When Li2PtGa in P42/mmc (no spin) is calculated with r2SCAN, the energy of formation is -0.69 eV per atom.
When orthorhombic MgSc<sub>2</sub>O<sub>4</sub> in Pnma is calculated with r2SCAN, the energy of formation is -3.44 eV per atom.
When trigonal Ba<sub>2</sub>Mg<sub>4</sub>Cu<sub>11</sub> in P-3m1 is calculated with r2SCAN, the energy of formation is -0.08 eV per atom.
We ran r2SCAN on trigonal Cs<sub>2</sub>PtF<sub>6</sub> in P-3m1 and found that its energy of formation is -2.40 eV per atom.
When triclinic BeSbHBO<sub>4</sub>(OH) in P1 is calculated with r2SCAN+rVV10, the energy of formation is -1.88 eV per atom.
When trigonal Tl<sub>2</sub>Pd<sub>5</sub>Se<sub>6</sub> in P-3m1 is calculated with PBEsol, the energy of formation is -0.36 eV per atom.
Measurements on NaAs (P212121) find a formation enthalpy of -96.2 kJ/mol (single crystal, 298.15 K). We ran r2SCAN on monoclinic NaAs in P2<sub>1</sub>/c and found that its energy of formation is -0.52 eV per atom.
We ran r2SCAN on monoclinic LiCdBSe<sub>3</sub> in Cc and found that its energy of formation is -0.65 eV per atom.